YSnAs2 (P4/mmm) was studied in r2SCAN meta-GGA, where its density ρ equals 6.012 g cm⁻³, its avg. NN distance rNN equals 2.889 angstrom, its avg. distance from Sn to its 6 NNs equals 2.912 angstrom and its avg. distance from Y to its 6 NNs equals 2.912 angstrom.
Within HSE06 hybrid DFT, PoO2 (Fm-3m) (+3% biaxial strain in the (001) plane) is found to have a density ρ of 9.599 g cm⁻³, an avg. NN distance rNN of 2.384 angstrom, a d_min(Po–first shell) of 2.384 angstrom, a maximum distance from Po to its first-shell neighbors of 2.384 angstrom and a lattice strain perpendicular to the (001) planes of -1.530 %. When unstrained PoO2 (cubic, Fm-3m) is measured, the density is 8.9 g/cm³ (298 K).